Computed values

Within LDA, tetragonal Pd₂AuCu in P4/mmm is found to have an electronic DOS in a window of about ±0.2 eV centered on the Fermi energy of 0.741 states/eV per atom and a Fermi velocity averaged over the Fermi surface of 4.212 10⁵ m/s. Within HSEsol+SOC, orthorhombic YPb₂ in Cmcm (biaxial ε_∥ = -0.75%, (100) plane) is found to have an electronic DOS in a window of about ±0.2 eV centered on the Fermi energy of 0.488 states/eV per atom, a strain energy per atom of 0.724 meV/atom and a ⟨σ_∥⟩ (tension positive) of -0.637 GPa. orthorhombic PbSi₃CGe₃ in Amm2 (biaxial ε_∥ = +1.5%, (010) plane) was studied in TPSS, where its electronic DOS in a window of about ±0.2 eV centered on the Fermi energy equals 0.267 states/eV per atom. Sr2IrGa in R3m was studied in HSE06, where its electronic DOS in a window of about ±0.2 eV centered on the Fermi energy equals 0.575 states/eV per atom. cubic ZrNbW₄ in F-43m was studied in HSE06, where its electronic DOS in a window of about ±0.2 eV centered on the Fermi energy equals 0.370 states/eV per atom. tetragonal Zr₂Ir in I4/mmm was studied in optPBE-vdW, where its electronic DOS in a window of about ±0.2 eV centered on the Fermi energy equals 0.732 states/eV per atom and its Fermi velocity averaged over the Fermi surface equals 3.866 10⁵ m/s. Zr3VIn2C2 in P3m1 was studied in PBEsol, where its electronic DOS in a window of about ±0.2 eV centered on the Fermi energy equals 0.398 states/eV per atom, its isotropic shear modulus μ (Hill approximation) equals 90.10 GPa, its Young's modulus (Voigt–Reuss–Hill average) equals 220.4 GPa, its C11 equals 262.4 GPa, its C12 equals 70.99 GPa and its C13 equals 71.95 GPa. Within HSE06, MoZr2C3 in P3m1 is found to have an electronic DOS in a window of about ±0.2 eV centered on the Fermi energy of 0.443 states/eV per atom, an isotropic shear modulus μ (Hill approximation) of 47.68 GPa, a Young's modulus (Voigt–Reuss–Hill average) of 131.7 GPa, a C11 of 262.8 GPa, a C12 of 152.6 GPa and a C13 of 131.9 GPa. tetragonal LaRhBN in P4/nmm was studied in optPBE-vdW, where its electronic DOS in a window of about ±0.2 eV centered on the Fermi energy equals 0.229 states/eV per atom. Within r2SCAN, rhombohedral Zr₂PdN in R-3m is found to have an electronic DOS in a window of about ±0.2 eV centered on the Fermi energy of 0.693 states/eV per atom, a Fermi velocity averaged over the Fermi surface of 3.282 10⁵ m/s, a Drude plasma energy ħω_p averaged over directions of 4.072 eV, a bare in-plane plasma frequency ω_p,ab of 4.544 eV, a (ρλ)_avg over directions of 12.03 10⁻¹⁶ Ω m² and an ab-plane ρ × λ of 9.713 10⁻¹⁶ Ω m². Within optB88-vdW, orthorhombic Ca₂GaSi in Amm2 is found to have an electronic DOS in a window of about ±0.2 eV centered on the Fermi energy of 0.320 states/eV per atom and a Fermi velocity averaged over the Fermi surface of 4.077 10⁵ m/s. trigonal Hf₂VSe₄Te₂ in P3m1 was studied in optB88-vdW, where its electronic DOS in a window of about ±0.2 eV centered on the Fermi energy equals 0.420 states/eV per atom, its spin polarization near the Fermi level equals 61.72 % and its largest local spin magnetic moment μ_spin equals 1.396 Bohr magnetons. tetragonal RuAl (ruthenium aluminide) in P4mm was studied in AM05, where its electronic DOS in a window of about ±0.2 eV centered on the Fermi energy equals 0.726 states/eV per atom. HfTiSe2Te2 in P3m1 was studied in HSE06, where its electronic DOS in a window of about ±0.2 eV centered on the Fermi energy equals 0.154 states/eV per atom. tetragonal AgLaRu₂Ge₂ in P4mm was studied in HSE06, where its electronic DOS in a window of about ±0.2 eV centered on the Fermi energy equals 0.201 states/eV per atom. tetragonal TiIrRhIn in I-4m2 was studied in r2SCAN, where its electronic DOS in a window of about ±0.2 eV centered on the Fermi energy equals 0.285 states/eV per atom and its Fermi velocity averaged over the Fermi surface equals 6.553 10⁵ m/s.